Relaxed structures from a DFT study of B on Si's site next to P on Si's site in Si3N4 (P63/m)

They can include metastable forms, forms that only their symmetry keeps from distorting, and reference structures, such as a clean host or a free molecule. Many lattices were held, and may come from another functional. Learned potentials proposed many of the starting structures, and made any amorphous part.

A supercell with the defect (1 B, 48 N, 1 P and 34 Si atoms, charge +1, net moment 1 μB), relaxed in r2SCAN:
84
Lattice="3.8027 -6.5865 -5.8122 3.8027 6.5865 -5.8122 7.6055 0 5.8122" pbc="T T T"
N 6.231 -1.973 -9.45
N 6.604 2.169 -9.454
Si 10.003 -1.163 -8.058
Si 5.401 -1.51 -7.999
Si 7.406 2.65 -7.995
N 9.987 -0.216 -6.579
Si 9.811 1.514 -6.558
Si 7.79 -2.677 -6.547
N 6.22 -1.969 -6.539
Si 5.172 1.16 -6.54
N 6.586 2.172 -6.548
N 5.206 -4.639 -5.154
Si 3.587 -3.913 -5.096
N 3.811 -2.203 -5.053
N 8.613 -2.207 -5.095
N 11.403 -2.198 -5.113
Si 5.398 -1.511 -5.081
Si 12.998 -1.517 -5.089
Si 10.012 -1.162 -5.113
N 5.208 0.208 -5.086
N 12.807 0.208 -5.084
N 8.968 1.997 -5.101
Si 7.367 2.674 -5.094
N 4.885 4.489 -5.091
N 7.502 4.475 -5.099
B 6.113 5.457 -5.053
Si 6.037 -5.143 -3.666
N 9.986 -0.211 -3.651
Si 4.041 3.947 -3.667
N 6.165 6.31 -3.742
N 7.606 -4.409 -3.647
N 10.418 -4.423 -3.611
Si 7.809 -2.687 -3.628
N 6.222 -1.978 -3.625
N 2.419 -0.21 -3.594
Si 5.18 1.16 -3.639
Si 12.784 1.158 -3.635
Si 9.809 1.521 -3.639
N 3.812 2.217 -3.636
N 6.585 2.177 -3.638
N 11.404 2.203 -3.629
N 10.016 4.615 -3.64
N 7.604 4.386 -2.256
N 5.186 -4.643 -2.224
Si 11.2 -3.916 -2.154
N 8.619 -2.178 -2.176
N 11.418 -2.204 -2.179
Si 5.405 -1.513 -2.17
Si 10.026 -1.154 -2.184
N 5.206 0.209 -2.182
N 12.812 0.212 -2.181
N 8.977 1.961 -2.171
Si 7.394 2.662 -2.184
N 4.814 4.383 -2.178
Si 9.204 5.07 -2.178
N 3.802 -2.198 -2.078
Si 2.409 -1.148 -2.123
N 1.409 1.915 -2.092
Si 8.973 -5.435 -0.723
N 7.598 -4.388 -0.728
N 10.384 -4.415 -0.72
Si 7.814 -2.672 -0.716
N 6.218 -1.97 -0.712
N 10.016 -0.206 -0.718
Si 5.185 1.141 -0.726
P 2.212 1.444 -0.699
Si 9.827 1.526 -0.715
N 3.727 2.143 -0.727
N 6.562 2.192 -0.727
N 11.414 2.22 -0.708
Si 11.646 3.946 -0.698
N 10.032 4.615 -0.725
N 2.37 -0.201 -0.631
N 8.625 -2.167 0.736
Si 5.39 -1.483 0.731
Si 10.031 -1.153 0.745
N 5.236 0.225 0.73
Si 7.397 2.671 0.733
N 8.98 1.958 0.752
Si 7.811 -2.667 2.186
Si 5.198 1.156 2.19
Si 9.847 1.512 2.193
N 8.618 -2.156 3.638
N 5.208 0.205 3.636

A supercell with the defect (1 B, 48 N, 1 P and 34 Si atoms, charge +1, net moment 1 μB), relaxed in HSE06:
84
Lattice="3.8027 -6.5865 -5.8122 3.8027 6.5865 -5.8122 7.6055 0 5.8122" pbc="T T T"
N 6.231 -1.974 -9.452
N 6.603 2.171 -9.454
Si 10.005 -1.163 -8.061
Si 5.401 -1.511 -8
Si 7.406 2.654 -7.995
N 9.989 -0.217 -6.581
Si 9.812 1.513 -6.558
Si 7.79 -2.679 -6.547
N 6.221 -1.97 -6.54
Si 5.169 1.159 -6.539
N 6.585 2.17 -6.549
N 5.205 -4.64 -5.153
Si 3.585 -3.911 -5.096
N 3.811 -2.203 -5.052
N 8.613 -2.207 -5.095
N 11.402 -2.198 -5.114
Si 5.398 -1.513 -5.082
Si 12.997 -1.519 -5.09
Si 10.014 -1.162 -5.115
N 5.207 0.207 -5.085
N 12.808 0.207 -5.083
N 8.969 1.995 -5.099
Si 7.366 2.661 -5.095
N 4.883 4.492 -5.092
N 7.499 4.478 -5.103
B 6.099 5.471 -5.06
Si 6.036 -5.142 -3.665
N 9.987 -0.211 -3.652
Si 4.041 3.948 -3.667
N 6.163 6.312 -3.745
N 7.606 -4.408 -3.647
N 10.418 -4.422 -3.612
Si 7.81 -2.687 -3.627
N 6.222 -1.977 -3.625
N 2.419 -0.211 -3.593
Si 5.176 1.159 -3.638
Si 12.785 1.157 -3.634
Si 9.811 1.521 -3.637
N 3.812 2.218 -3.635
N 6.584 2.176 -3.639
N 11.405 2.202 -3.628
N 10.018 4.615 -3.641
N 7.604 4.386 -2.271
N 5.186 -4.642 -2.222
Si 11.199 -3.915 -2.154
N 8.622 -2.179 -2.175
N 11.419 -2.205 -2.179
Si 5.403 -1.515 -2.17
Si 10.029 -1.155 -2.184
N 5.204 0.208 -2.18
N 12.812 0.212 -2.18
N 8.977 1.962 -2.17
Si 7.394 2.666 -2.186
N 4.814 4.383 -2.177
Si 9.201 5.068 -2.18
N 3.803 -2.198 -2.063
Si 2.411 -1.149 -2.121
N 1.409 1.913 -2.09
Si 8.973 -5.436 -0.722
N 7.598 -4.388 -0.727
N 10.383 -4.415 -0.721
Si 7.819 -2.673 -0.716
N 6.221 -1.969 -0.713
N 10.017 -0.206 -0.719
Si 5.184 1.143 -0.727
P 2.21 1.445 -0.697
Si 9.827 1.527 -0.714
N 3.725 2.141 -0.727
N 6.561 2.193 -0.729
N 11.414 2.22 -0.706
Si 11.645 3.946 -0.698
N 10.03 4.614 -0.727
N 2.363 -0.203 -0.626
N 8.627 -2.168 0.737
Si 5.404 -1.478 0.729
Si 10.034 -1.152 0.745
N 5.238 0.227 0.73
Si 7.396 2.673 0.732
N 8.98 1.958 0.754
Si 7.814 -2.669 2.187
Si 5.197 1.158 2.192
Si 9.847 1.513 2.194
N 8.619 -2.157 3.639
N 5.208 0.204 3.637

A supercell with the defect (1 B, 48 N, 1 P and 34 Si atoms, charge +1, net moment 1 μB), relaxed in PBEsol:
84
Lattice="3.8027 -6.5865 -5.8122 3.8027 6.5865 -5.8122 7.6055 0 5.8122" pbc="T T T"
N 6.245 -1.984 -9.45
N 6.588 2.162 -9.458
Si 10.017 -1.146 -8.054
Si 5.411 -1.523 -8
Si 7.389 2.653 -8
N 9.986 -0.197 -6.576
Si 9.795 1.535 -6.554
N 6.572 2.177 -6.55
Si 7.808 -2.686 -6.548
N 6.232 -1.981 -6.54
Si 5.17 1.15 -6.539
N 5.199 -4.636 -5.154
Si 3.575 -3.916 -5.098
N 3.812 -2.205 -5.06
N 8.63 -2.209 -5.095
N 11.402 -2.196 -5.106
Si 5.408 -1.525 -5.083
Si 13.006 -1.531 -5.086
Si 10.018 -1.147 -5.113
N 5.205 0.196 -5.087
N 12.796 0.195 -5.084
N 8.951 2.027 -5.101
Si 7.342 2.726 -5.094
N 4.916 4.487 -5.092
N 7.487 4.491 -5.097
B 6.173 5.437 -5.058
Si 6.032 -5.141 -3.667
N 9.985 -0.193 -3.652
Si 4.066 3.948 -3.672
N 6.181 6.313 -3.747
N 7.607 -4.411 -3.645
N 10.404 -4.428 -3.61
Si 7.826 -2.691 -3.628
N 6.234 -1.99 -3.628
N 2.424 -0.195 -3.597
Si 5.176 1.15 -3.638
Si 12.772 1.146 -3.635
Si 9.792 1.542 -3.643
N 3.814 2.22 -3.639
N 6.57 2.183 -3.637
N 11.4 2.205 -3.628
N 10.014 4.6 -3.639
N 5.176 -4.637 -2.229
Si 11.187 -3.918 -2.155
N 8.632 -2.175 -2.174
N 11.419 -2.205 -2.182
Si 5.41 -1.53 -2.173
Si 10.034 -1.141 -2.185
N 5.203 0.194 -2.184
N 12.806 0.2 -2.181
N 8.965 1.974 -2.169
Si 7.373 2.667 -2.18
N 4.832 4.386 -2.177
N 7.605 4.387 -2.212
Si 9.21 5.053 -2.172
N 3.803 -2.201 -2.118
Si 2.424 -1.135 -2.125
N 1.4 1.919 -2.09
Si 8.96 -5.446 -0.723
N 7.594 -4.384 -0.724
N 10.369 -4.42 -0.721
Si 7.821 -2.666 -0.714
N 6.215 -1.986 -0.71
N 10.022 -0.192 -0.719
Si 5.175 1.122 -0.724
P 2.209 1.443 -0.699
Si 9.82 1.541 -0.715
N 3.728 2.14 -0.73
N 6.543 2.189 -0.723
N 11.416 2.221 -0.71
Si 11.67 3.948 -0.695
N 10.048 4.606 -0.72
N 2.387 -0.202 -0.625
N 8.635 -2.161 0.736
Si 5.354 -1.514 0.732
Si 10.04 -1.14 0.744
N 5.235 0.208 0.731
Si 7.378 2.671 0.733
N 8.971 1.971 0.752
Si 7.818 -2.66 2.186
Si 5.19 1.138 2.188
Si 9.84 1.529 2.194
N 8.63 -2.15 3.636
N 5.201 0.19 3.639

A supercell with the defect (1 B, 48 N, 1 P and 34 Si atoms, charge +1, net moment 1 μB), relaxed in RPBE:
84
Lattice="3.8027 -6.5865 -5.8122 3.8027 6.5865 -5.8122 7.6055 0 5.8122" pbc="T T T"
N 6.244 -1.979 -9.45
N 6.592 2.16 -9.457
Si 10.012 -1.147 -8.055
Si 5.41 -1.52 -8
Si 7.392 2.65 -7.999
N 9.983 -0.2 -6.576
Si 9.798 1.531 -6.554
Si 7.806 -2.682 -6.548
N 6.232 -1.975 -6.54
Si 5.17 1.151 -6.539
N 6.576 2.172 -6.549
N 5.196 -4.637 -5.151
Si 3.576 -3.916 -5.097
N 3.812 -2.205 -5.056
N 8.626 -2.205 -5.095
N 11.403 -2.196 -5.109
Si 5.408 -1.522 -5.083
Si 13.006 -1.528 -5.087
Si 10.017 -1.148 -5.113
N 5.209 0.198 -5.086
N 12.802 0.197 -5.084
N 8.953 2.019 -5.101
Si 7.347 2.713 -5.094
N 4.907 4.49 -5.092
N 7.49 4.487 -5.097
B 6.16 5.442 -5.056
Si 6.032 -5.141 -3.666
N 9.982 -0.196 -3.652
Si 4.061 3.949 -3.671
N 6.176 6.314 -3.745
N 7.606 -4.411 -3.646
N 10.407 -4.429 -3.611
Si 7.823 -2.689 -3.628
N 6.234 -1.985 -3.628
N 2.421 -0.198 -3.596
Si 12.774 1.148 -3.635
Si 5.177 1.151 -3.639
Si 9.795 1.538 -3.642
N 3.813 2.219 -3.638
N 6.575 2.177 -3.637
N 11.4 2.205 -3.628
N 10.016 4.605 -3.64
N 5.175 -4.641 -2.227
Si 11.188 -3.918 -2.155
N 8.628 -2.172 -2.174
N 11.419 -2.204 -2.182
Si 5.411 -1.527 -2.172
Si 10.032 -1.142 -2.185
N 5.207 0.197 -2.183
N 12.81 0.202 -2.181
N 8.965 1.968 -2.17
Si 7.377 2.664 -2.181
N 4.827 4.389 -2.177
N 7.605 4.387 -2.224
Si 9.211 5.057 -2.174
N 3.803 -2.201 -2.109
Si 2.419 -1.137 -2.125
N 1.398 1.916 -2.094
Si 8.963 -5.445 -0.723
N 7.595 -4.385 -0.726
N 10.373 -4.421 -0.721
Si 7.821 -2.666 -0.715
N 6.218 -1.981 -0.71
N 10.018 -0.195 -0.719
Si 5.179 1.125 -0.724
P 2.207 1.443 -0.699
Si 9.821 1.538 -0.715
N 3.73 2.141 -0.73
N 6.548 2.188 -0.725
N 11.415 2.221 -0.709
Si 11.665 3.948 -0.695
N 10.046 4.61 -0.721
N 2.381 -0.205 -0.626
N 8.632 -2.159 0.736
Si 5.363 -1.508 0.732
Si 10.038 -1.141 0.744
N 5.24 0.211 0.731
Si 7.381 2.671 0.733
N 8.97 1.965 0.751
Si 7.817 -2.661 2.186
Si 5.192 1.141 2.188
Si 9.84 1.525 2.192
N 8.626 -2.148 3.636
N 5.206 0.193 3.638
